Compound  Case  Theory  min. Ga-N bond distance [Å]  Length of the longest gallium–nitrogen bond [Å]  Substrate–adsorbate bond distance d(Ga–O) [Å]
bare GaN(10-10)  surface Ga atom (bonded to 3 N, and to O of the adsorbate; 0.1 Å below the adsorbate-free surface's top heavy atom) beside adsorbed atomic O, coverage 1.01 per nm²  r2SCAN+rVV10  1.89  1.96  1.83